r²SCAN+rVV10 gives the ligand transfer F* + B(CH3)3 → CH3* + BF(CH3)2, which hands CH3 to a top Al atom (originally bonded to 5 F) on amorphous AlF3 (1.39 nm² cell) (remark: one site of one small amorphous model) a length of the new C-Al bond in the product of 1.92 Å.